Computed values

formula	symmetry	method	result
B2GaMo2	Pmmn	PBEsol	D_calc 8.60 g/cm3; energy above the lowest-energy combination of other phases 21 meV/atom; electronic DOS g(EF) 0.25 per eV per atom
GePd8	I4/mmm	r2SCAN	D_calc 11.49 g/cm3; energy above the lowest-energy combination of other phases 43 meV/atom; energy of cohesion 4.23 eV/atom; electronic DOS g(EF) 1.17 per eV per atom
C6Sc4SiTa4	P2/m	r2SCAN	D_calc 8.04 g/cm3; energy above the lowest-energy combination of other phases 83 meV/atom; energy of cohesion 7.27 eV/atom; electronic DOS g(EF) 0.24 per eV per atom
LaO9Ta3	P6_3/m	r2SCAN	D_calc 5.95 g/cm3; energy above the lowest-energy combination of other phases 354 meV/atom; energy of cohesion 7.07 eV/atom